hydroxylated α-cristobalite SiO2(101) (single silanols, 4.9 OH/nm²), band of the Ru-C stretch of CH bonded to two C and Ru (one mode per cell) at the reacting site before the step O-Ru(C5H5)* + HCOOH → O-Ru(O2CH)* + CpH (earlier: RuCp2 binds at O-H and loses Cp as CpH), 1.6 nm² cell
functional: r²SCAN+rVV10
remark: less sure, as it couples to atoms that were held
band composition (share of the assigned motion): 69 %